Simulation summary

Task: estimate the LAK on r²SCAN geometries result for P63mc 4H-SiC with 6.25% Bi occupancy of the C sublattice (3.0×10²¹ cm⁻³) (periodic array of neutral dopants, site beside 4 Si (hexagonal), at the undoped r2SCAN lattice, site symmetry 3m, no spin-orbit coupling) (remark: not checked against measurements; another form is close in energy, and other methods may prefer it; the valence band edge is ill-defined).
Answer: calculated mean energy of the minority-spin Bi p level in the gap (above the valence band edge) 0.63 eV, calculated bottom of the minority-spin Bi p level in the gap (above the valence band edge) 0.070 eV, calculated top of the minority-spin Bi p level in the gap (above the valence band edge) 1.23 eV, filling of the minority-spin Bi p level in the gap 100 % and share on Bi of the minority-spin Bi p level in the gap 36 %